Compound & Case & Theory & Remark & Bond length F-C [Å] & Height above the adsorbate-free surface's top heavy atom [Å] \\
\hline
α-cristobalite SiO2(101) with 4.9 Si-CH3 per nm² & F atom (in CHF2; bonded to C; one of 2 alike) of reacted CF2 (turned into CHF2 (with H from the slab, on C)), coverage 0.61 per nm² & r2SCAN+rVV10 & other products may be lower & 1.37 & 1.7 \\
bare Ge(100), with buckled dimers (p(2×2)) & F atom (bonded to C; one of 3 alike) of intact adsorbed CF3COOH, coverage 0.78 per nm² & r2SCAN+rVV10 & - & 1.34 & 2.5 \\